First-principles data

Task: estimate the PBEsol ΔSCF on r2SCAN+rVV10 geometries result for a surface Zr atom (bonded to 6 O, and to O of the adsorbate; 1.7 Å below the adsorbate-free surface's top heavy atom) beside reacted BuPO3H2 (split into C4H10O3P (on Zr) and H (on O)) on hydroxyl-covered monoclinic ZrO2(-111) with a bridging OH density of 4.5 × 10¹⁴ cm⁻² (coverage 0.75 per nm²) (remark: its lab check passed, but had no case like this; other products may be lower; less sure for a transition metal in a compound).
Answer: ΔEB(Zr 3d5/2) relative to the substrate line 0.10 eV

Task: estimate the PBEsol ΔSCF on r2SCAN+rVV10 geometries result for a Zr atom (in C8H26N4Zr; bonded to 4 N, and to 2 O of the surface) of reacted Zr(NMe2)4 (turned into C8H26N4Zr (with H2 from the slab, on O)) on a-SiO2 (4.1 OH/nm²) (coverage 0.69 per nm²) (remark: not checked against measurements; one small patch, and a learned potential made the glass; the surface is metastable, as it has a lower form; other products may be lower; less sure for a transition metal in a compound).
Answer: core-level Zr 3d5/2 binding-energy shift (relative to Zr bonded to 4 N in gaseous Zr(NMe2)4) 1.28 eV

Task: estimate the RPBE ΔSCF on r2SCAN+rVV10 geometries result for a Zr atom (bonded to 3 N and 5 C, and to N of the surface) of intact adsorbed ZrCp(NMe2)3 on pristine TiN (100) facet (coverage 0.86 per nm²) (remark: not checked against measurements; less sure for a transition metal in a compound).
Answer: core-level Zr 3d5/2 binding-energy shift (relative to Zr bonded to 3 N and 5 C in gaseous ZrCp(NMe2)3, after adding the adsorbate-free surface's work function) -1.91 eV

Q: What does PBEsol ΔSCF on r2SCAN+rVV10 geometries give for a Zr atom (bonded to 4 N, and to 2 O of the surface) of intact adsorbed Zr(NMe2)4 on bare amorphous InGaZnO4 substrate (coverage 0.86 per nm²) (remark: not checked against measurements; one small patch, and a learned potential made the glass; partly dissociated, with a bond stretched by over 18%; less sure for a transition metal in a compound)?
A: The core-level Zr 3d5/2 binding-energy shift (relative to Zr bonded to 4 N in gaseous Zr(NMe2)4) is 2.08 eV.

Q: What does PBEsol ΔSCF on r2SCAN+rVV10 geometries give for a Zr atom (bonded to 4 N, and to 3 Ru of the surface) of intact adsorbed Zr(NMe2)4 on Ru(0001) fully covered with fcc-site H (coverage 0.99 per nm²) (remark: not checked against measurements; partly dissociated, with a bond stretched by over 18%; a bond of the surface opens; less sure for a transition metal in a compound)?
A: The core-level Zr 3d5/2 binding-energy shift (relative to Zr bonded to 4 N in gaseous Zr(NMe2)4, after adding the adsorbate-free surface's work function) is 0.16 eV.